| crystal | case | functional | height of the departing fragment above its starting position at 13.3 fs [Å] | height of the departing fragment above its starting position at 25.3 fs [Å] | height of the departing fragment above its starting position at 38.8 fs [Å] | height of the departing fragment above its starting position at 55.3 fs [Å] | height of the departing fragment above its starting position at 73.3 fs [Å] | height of the departing fragment above its starting position at 94.3 fs [Å] |
|---|---|---|---|---|---|---|---|---|
| hydroxylated monoclinic HfO2(-111), with 2.3 terminal OH and 2.3 bridging OH per nm², then modified (OH replaced by Br: 3.1 per nm²) | recoil ejection of HfBr from the surface, kick along the outward normal to the group HfBr as a whole with ligands that it shared with its neighbours, which has 5 Hf-O, 1 Hf-Br and 1 Br-Hf bonds to the surface and whose Hf lies 2.05 Å below the highest atom, 1.31 nm² cell at 0 K, one trajectory after a recoil of 23.82 eV, the departing fragment being the kicked atoms with any ligands that hung on them, less any that have broken away | r2SCAN molecular dynamics | 0.55 | 1.02 | 1.51 | 2.04 | 2.54 | 3.01 |